At the r²SCAN+rVV10 on r²SCAN geometries level, an added Mo atom in a-SiCN:H (H content 21 at.%) (defect charge +3, EF at mid-gap, mean over cells (lowest-energy site in each)) (remark: not checked against measurements; the glass is a bond-switching model; the guest binds to a flaw of the glass in some cells; the glass settled further in some cells) shows an insertion energy relative to bulk Mo of 4.44 eV and a solution energy referenced to the isolated Mo atom of -1.55 eV.
At the r²SCAN on HSE06 geometries level, the Ga–Ga complex (Ga_{As}–Ga_{As}) in GaAs (q = -1, S = 1/2, approximately C1 symmetry) (remark: sensitive to the k-mesh) shows a summed spin population Σρ(As) of 0.45 electrons and a summed spin population Σρ(Ga) of 0.55 electrons.
According to rev-vdW-DF2//r²SCAN+rVV10, the reaction O-Fe(C5H5)* + H2O + H2O → O-Fe(OH)* + CpH + H2O (co-reactant's ligand exchange; following O-H* + FeCp2 → O-Fe(C5H5)* + CpH; the grafted Fe is bonded to one O and one OH of the surface) on α-cristobalite SiO2(101) with single silanols (one OH per surface Si) at 4.9 per nm² (in-plane supercell area 1.63 nm²) (remark: r2SCAN+rVV10 missed its lab check on barriers) has an activation energy with respect to the adsorbed reactant of 1.00 eV, an ETS relative to separated reactants of -0.33 eV, an Ea,rev (from adsorbed products) of 1.27 eV and an overall reaction barrier, maximum energy rise from any state to a subsequent state, including product desorption of 1.86 eV.
According to RPBE ΔSCF on r²SCAN+rVV10 geometries, a C atom (in C2H6Al; bonded to 3 H and Al, and to Pd of the surface) of the adsorbed product of the step AlMe3 → AlMe2* + Me* on uncovered (111) face of palladium (adsorption density 0.95 nm⁻²) (remark: not checked against measurements; the product may have lower forms) has a ΔBE(C 1s) vs. C bonded to 3 H and Al in AlMe3(g) (adsorbate-free surface work function added) of -0.92 eV.